DFT results

At the r2SCAN on HSE06 geometries level, Nᵢ in InGaZnO₄ [P2/m] (Ga and Zn ordered in rows, charge 0, spin 1/2, about Cs symmetry, nucleus: In with 5 O at 2.16 to 2.19 Å and 1 N at 2.18 Å, 2.18 Å from the atom with the most spin) shows a NQCC of ¹¹⁵In of 120 MHz and an atomic spin population (Voronoi partitioning) of -0.004 electrons.

At the DD-r2SCAN level, In_Hf–Liᵢ in m-HfO₂ (lowest-energy structure taken separately for each charge) (remark: the supercell may bias an open shell's anisotropy; not checked against measurements) shows a sensitivity of the defect formation energy to biaxial tensile strain in the (001) plane, charge state +1, electron chemical potential at the VBM of -95 meV/% and a formation energy strain slope, uniaxial tension ∥ [100], q = +1, EF − E_VBM = 0 of -54 meV/%.

At the ωB97M-V/SMD//B3LYP-D4 level, the wet chemical oxidation of the Si-Ge bond in SiGe (cluster model Si(GeH₃)(OH)F-GeH₃) by aqueous H₂O₂ (extra explicit H2O: 3, etchant: 1 mol/L, reaction type: multistep oxidation) (remark: this method missed its lab check; the change with temperature is unreliable; ωB97M-V's barriers for Ge and SiGe are far above those from measured etch rates) shows an overall free-energy barrier ΔG‡ (80 °C, largest climb from the reactants or any earlier minimum) of 95.2 kJ/mol and a per-bond log10 TST rate (rate in s⁻¹) for 1 M etchant at T = 80 °C of -1.2.

At the rev-vdW-DF2 level, the band of the O-H stretch of OH bonded to Hf and Si (one mode per cell) at the reacting site before the step Hf-O-H* + TiCl4 → Hf-O-TiCl3* + HCl (earlier: HfCl4 binds at O-H and loses Cl as HCl, then H2O replaces the grafted group's Cl with OH, releasing HCl (three times)) on α-cristobalite SiO2(101) with 4.9 single silanols per nm² (1.6 nm² cell) shows a ⟨d⟩ of the stretching bonds of 0.979 Å.

According to RPBE ΔSCF on r2SCAN+rVV10 geometries, a C atom (bonded to H, C and Co, and to Ir of the surface) of intact adsorbed dicobalt hexacarbonyl tert-butylacetylene on clean Ir(111) (coverage 0.63 × 10¹⁴ cm⁻²) (remark: not checked against measurements; partly dissociated, with a bond stretched by over 18%; at best metastable, as a reacted form is lower) has a core-level C 1s binding-energy shift (relative to C bonded to H, C and 2 Co in gaseous CCTBA, after adding the adsorbate-free surface's work function) of -1.25 eV.

At the r²SCAN level, a Si dangling bond (backed by two Si and one O) near the interface of Al2O3/SiO2 on Si(001) (0.5 Å into the Si from interface 1, the upper (001) face of Si against SiO2, total charge 0, reaction: Si• + H2 → Si-H + H) (remark: one path at one site in one model; the released atom ends up bonded, not free; only H's modes are counted; the same calculation in HSE06 missed its lab check) shows a zero-point energy of the transition state minus that of the reactant state, with hydrogen of -0.152 eV, a zero-point energy contribution to the forward reaction barrier for deuterium of -0.108 eV, a ZPE correction to the reverse activation energy (H) of -0.153 eV, a zero-point contribution to the barrier of the back reaction with deuterium of -0.108 eV, a ΔZPE of reaction for H of 0.001 eV and a ΔE_ZPE (reaction, D) of 0.001 eV.

At the optB88-vdW//rev-vdW-DF2 level, the reaction Co(iPr-dad)2* → Co(CH3CH(CH3)NCHCNCH(CH3)CH3)(iPr-dad)* + H* on Si-terminated CoSi2(111) precovered with 2.0 N(CH3)2 per nm² (1.49 nm² cell, iPr-dad: 1,4-diisopropyl-1,4-diazabutadiene) (remark: the same calculation in rev-vdW-DF2 missed its lab check on clean surfaces' barriers; the barrier may be too high, as the path starts above the reactants' lowest state) shows an activation energy (Ea) relative to the adsorbed reactant state of 0.97 eV and a TS energy shift, covered minus clean surface, gas-referenced of 0.25 eV.

At the optB88-vdW//rev-vdW-DF2 level, Si₂Cl₆(ads) → SiCl₂SiCl₃(ads) + Cl(ads) on Si-terminated C54-TiSi₂(111), Cl-precovered at 8.8 nm⁻² (surface cell area 1.36 nm²) (remark: the same calculation in rev-vdW-DF2 missed its lab check on clean surfaces' barriers; the surface itself rearranges; the layer rearranges into a lower form than its reference; the layer has a lower arrangement that the search missed; counts from the reactant's rearranged layer; the search may have missed a lower arrangement of the layer; may include a further rebuilding of the surface) shows an activation energy (Ea) relative to the adsorbed reactant state of 1.93 eV.

At the RPBE + transition-state theory with a kT/h prefactor level, an O vacancy near the interface of SiO2 on Si(001) (0.1 Å into the Si from interface 1, total charge 0, reaction: Si-Si + HCl → Si-Cl + H-Si) (remark: one path at one site in one model; not checked against measurements) shows a log₁₀ of the forward reaction rate (s⁻¹) including zero-point energy at 125 °C of -0.9, a log₁₀ of the forward reaction rate (s⁻¹) including zero-point energy at 400 °C of 5.0, a log10(k_rev/s⁻¹) with zero-point energy correction at 125 °C of 7.6 and a log10(k_rev/s⁻¹) with zero-point energy correction at 400 °C of 10.0.

According to HISS, a Si dangling bond (backed by three N) with the Si replaced by B, near the interface of Si₃N₄ on the polar faces of Al₀.₂₅Ga₀.₇₅N (Si₃N₄/Al₀.₂₅Ga₀.₇₅N interface #2 (N-polar, (0001̄)), 1.0 Å on the amorphous Si₃N₄ side) (remark: one site in one model; shallow levels aren't counted) has a stable charge state across the Al₀.₂₅Ga₀.₇₅N band gap of 0.00 e.

According to rev-vdW-DF2, the band of the skeletal bend at N bonded to two C and two Cu (mixed with the rock of CH3 bonded to N; the higher in wavenumber of 2 such; one mode per cell) at the reacting site after the step SiMe3(NMe2) → SiMe3* + NMe2* on bare Cu(111) (0.9 nm² cell) (remark: not checked against measurements; the product may have lower forms) has an absolute IR intensity A per cell (E-field perpendicular to the surface) of 0.2 km/mol.

At the PW6B95-D3(BJ)//ωB97X-D3(BJ) level, the gas-phase oxidative addition Rh(MeCp) + CH4 → RhH(MeCp)(CH3) (remark: the same calculation in ωB97M-V missed its lab check on activation energies) shows a TS enthalpy at 298 K relative to separated reactants (singlet pathway, step 2 of 2) of 9.2 kJ/mol.